Computed values

[HSE] α-GaN, Ca_Ga-Mn_Ga associate, charge -1, spin 2, about Cs symmetry, nucleus: Mn with 4 N at 1.87 to 2.04 Å, part of the defect and with the most spin (remark: transition-metal guests' couplings missed their lab check; the orbital term is left out, and may be large): principal ⁵⁵Mn hyperfine value (smallest in size) = -58.5 MHz, principal ⁵⁵Mn hyperfine value (middle in size) = -97.8 MHz, principal ⁵⁵Mn hyperfine value (largest in size) = -136 MHz, core-polarization part of the isotropic ⁵⁵Mn hyperfine coupling = -234 MHz